Simulation summary

reaction of adsorbed cyclo[CH(O)CHCHCHCH] with adsorbed O to adsorbed cyclo[CCHCH(O)CHCH] and OH on Rh(100); optB88-vdW//rev-vdW-DF2 (remark: the same calculation in rev-vdW-DF2 missed its lab check); activation barrier from the separately adsorbed reactants 1.52 eV